Computed values

* Nb<sub>4</sub>Li<sub>3</sub>NaO<sub>12</sub> in Im-3m: HSE06 effective mass of electrons 0.40 mₑ
* AuAsS<sub>4</sub> in C2/c: OFR2 effective mass of electrons 1.07 mₑ